Computed values

antiparallel bilayer of SnSe2 on GaSe midway between AbbA BaC and AbbA CbA stacking, site order bottom to top, uppercase = anion, coherently strained layers by r2SCAN+rVV10 (remark: not checked against measurements) => energy relative to AbbA BaC stacking 13.82 meV per unit cell, interlayer spacing between the facing atomic planes 3.349 Å, electrostatic potential step (vacuum above minus below) -49.2 mV
HfO2 with the monoclinic P21/c structure, Eu acceptors on 12.5% of the cation sublattice, O-site vacancies (3.12%) providing charge compensation, cell and ions relaxed to zero stress, single Hf28Eu4O62 SQS cell by r2SCAN+rVV10 (remark: not checked against measurements) => mean optical permittivity 4.49